LaB3C3 (space group Pm-3n); r2SCAN; static εr: 25.2
monoclinic NaN3 (space group C2/m); HSE06; static εr: 5.2 [experiment: NaN3 (R-3m): static permittivity = 6.4]
rhombohedral MoMgPb2O6 (space group R3); r2SCAN; static εr: 79.6
tetragonal ZrNaCsO3 (space group I4mm); r2SCAN; static εr: 11.8
monoclinic SrS2C2N2 (space group C2/m); r2SCAN; static εr: 5.7
monoclinic KSbP2S6 (space group P21); r2SCAN+rVV10; static εr: 17.7
trigonal ZrCs2As2O6 (space group P-3m1); r2SCAN; static εr: 13.5
hexagonal HgRb6S4 (space group P63mc); r2SCAN+rVV10; static εr: 7.5